{"formula": "Zr₄CN₃", "sg": "P3̄m1", "case": "(112̄0) facet, t_film = 8.0 Å", "xc": "r2SCAN+D3(BJ)-ATM", "WF [eV]": 3.6}
{"formula": "CuNi₃", "sg": "R3̄m", "case": "(112̄0) facet, t_film = 4.9 Å", "xc": "HSE06", "remark": "doubtful", "WF [eV]": 4.2}
{"formula": "YLaSbO₂", "sg": "I4mm", "case": "(100) facet, t_film = 9.8 Å", "xc": "HSE12", "remark": "doubtful", "WF [eV]": 2.7}
{"formula": "Al₂Sr₃Ge₄", "sg": "C2/m", "case": "(110) facet, t_film = 15.8 Å", "xc": "HSE12", "remark": "doubtful: the differences between the cells may be largely numerical noise or rounding", "WF [eV]": 3.0}
{"formula": "CoRh₂Fe", "sg": "I4̄m2", "case": "(100) facet, t_film = 5.5 Å", "xc": "r2SCAN", "WF [eV]": 4.6}
{"formula": "YRh2Sn", "sg": "I4/mmm", "case": "(100) surface, 11.1 Å film", "xc": "r2SCAN+SOC", "WF [eV]": 3.6}
{"formula": "CoCr₂B₂", "sg": "P4/mbm", "case": "(101) facet, t_film = 5.2 Å", "xc": "r2SCAN", "WF [eV]": 4.1}
{"formula": "TiV₂O₅", "sg": "Cmcm", "case": "(001) facet, t_film = 14.6 Å", "xc": "PBEsol", "WF [eV]": 3.8}
{"formula": "In₃Rh₇", "sg": "C2/m", "case": "(100) facet, t_film = 13.7 Å", "xc": "HSE06", "WF [eV]": 4.6}
{"formula": "Hf₂CBi", "sg": "P6₃/mmc", "case": "(112̄0) facet, t_film = 8.5 Å", "xc": "PBEsol", "WF [eV]": 4.1}
{"formula": "CsRh2As2", "sg": "I4/mmm", "case": "(101) surface, 3.8 Å film", "xc": "TM", "WF [eV]": 3.9}
{"formula": "TiSiGe", "sg": "P2/c", "case": "(001) facet, t_film = 4.2 Å", "xc": "LDA", "WF [eV]": 4.2}